scandium magnesium gold silicide (ScMgAu2Si2) [P-6m2], (10-10) face, top layer ScMg, then 2 Si by DFT (r2SCAN) → workfunction 2.7 eV
La-Rh-Ga compound LaRh3Ga2 [P6/mmm], (11-21) face, top layer half a layer of Rh, then LaRh2Ga2 by DFT (r2SCAN) → workfunction 4.1 eV
EuCo2Al9 [P6/mmm], (10-10) surface, ending in half a plane of EuAl over 2 Al by DFT (r2SCAN) → workfunction 3.8 eV
U-Co-Al compound U2Co2Al [P4/mbm], (1 1 0) face, top layer half a layer of Co, then U2Co2 by DFT (r2SCAN) → workfunction 4.0 eV